{"compound": "amorphous InGaZnO4 with a low mass density of 5.53 g cm⁻³", "system": "Ga atom (bonded to 4 O; 2.82 Å from the defect) at an O vacancy holding one H (charge -1; as H on metal; the missing O was bonded to 1 In, 1 Ga and 1 Zn; nearest metals Zn at 1.8 Å, In at 2.4 Å, Ga at 2.8 Å, In at 2.9 Å and Zn at 3.0 Å)", "method": "r2SCAN", "remark": "not checked against measurements; a learned potential made the glass; metals trap two of the electrons, and in HSE06 such forms are almost never as stable as charge +1; includes a lasting rearrangement of the glass; without the cell's charged background, about 0.2 eV higher per unit of positive charge; with the core hole its sign may differ", "ΔE_B(Ga 1s, initial state) with respect to the pristine-film Ga average [eV]": 0.44, "ΔE_B(Ga 1s, initial state) with respect to the same site in the defect-free cell [eV]": 0.40}